| Formula | Symmetry | Functional | Result |
|---|---|---|---|
| Sc4HfAl2 | R-3m | r2SCAN meta-GGA | number of 3d electrons per scandium atom in filled states 1.9; barycentre of the filled part of the Sc 3d band referenced to the Fermi energy -1.21 eV; number of 5d electrons per hafnium atom in filled states 3.1; barycentre of the filled part of the Hf 5d band referenced to the Fermi energy -1.45 eV; number of 3p electrons per aluminum atom in filled states 2.7; barycentre of the filled part of the Al 3p band referenced to the Fermi energy -2.06 eV |
| BaLaCrTiO6 | Pmma | r²SCAN+U | number of 5p electrons per barium atom in filled states 5.9; occupied Ba 5p band center relative to the valence band maximum -11.21 eV; number of 5d electrons per lanthanum atom in filled states 1.1; occupied La 5d band center relative to the valence band maximum -3.65 eV; number of 4f electrons per lanthanum atom in filled states 0.2; occupied La 4f band center relative to the valence band maximum -2.59 eV |
| Cs2AgBr7 | I4/mmm | r²SCAN+rVV10 | number of 5p electrons per cesium atom in filled states 6.0; occupied Cs 5p band center relative to the valence band maximum -7.67 eV; number of 4d electrons per silver atom in filled states 9.6; occupied Ag 4d band center relative to the valence band maximum -4.04 eV; number of 4p electrons per bromine atom in filled states 5.3; occupied Br 4p band center relative to the valence band maximum -2.51 eV |
| PbCl2-type BaBrCl | - | r²SCAN+rVV10 | number of 5p electrons per barium atom in filled states 6.0; occupied Ba 5p band center relative to the valence band maximum -10.83 eV; number of 4p electrons per bromine atom in filled states 5.8; occupied Br 4p band center relative to the valence band maximum -0.95 eV; number of 3p electrons per chlorine atom in filled states 5.8; occupied Cl 3p band center relative to the valence band maximum -1.20 eV |